Simulation summary

Crystal & Space group & Method & Remark & Result \\
\hline
gallium arsenide (110) [F$\bar{4}$3m] with a SmSF(001) [P4/nmm] overlayer & - & r2SCAN+rVV10 with HSE06 band edges & 4f levels left out & band offset VBM(film) − VBM(substrate) -2.17 eV; band offset CBM(film) − CBM(substrate) -1.44 eV \\
ruthenium diboride (100) [Pmmn]/copper(111) [Fm$\bar{3}$m] & - & r2SCAN+rVV10 & - & W$_{sep}$ 3.43 J m-2; closest atomic contact across the interface 2.06 Å; contact potential difference (CPD) 0.247 eV \\
sodium(110) [Im$\bar{3}$m]/potassium phosphide (10$\bar{1}$0) [P6$_{3}$/mmc] & - & r2SCAN+rVV10 & this method failed a lab check: work of separation & W$_{sep}$ 0.238 J m-2 \\
P4/mmm TiAl(101) on P21 HfZrO4(10-2) [ferroelectric hafnia (210)] & - & r2SCAN+rVV10 & this method failed a lab check: work of separation & W$_{sep}$ 1.85 J m-2 \\
tantalum(110) [Im$\bar{3}$m]/boron arsenide (110) [F$\bar{4}$3m] & - & r2SCAN+rVV10 & this method failed a lab check: work of separation & W$_{sep}$ 4.09 J m-2 \\
CsY2F7 & Cmmm & r²SCAN & - & compression modulus 65 GPa \\
scandium monosulfide (100) [Fm$\bar{3}$m]/zirconium diselenide (0001) [P$\bar{3}$m1] & - & r2SCAN+rVV10 & this method failed a lab check: work of separation & W$_{sep}$ 0.782 J m-2 \\
Y$_{3}$ThN$_{4}$ & Cmmm & r2SCAN+rVV10 & - & work of adhesion to Cu(001) (r2SCAN+rVV10) 2.02 J m-2; r2SCAN+rVV10 wetting ratio with Cu(001) 0.49 \\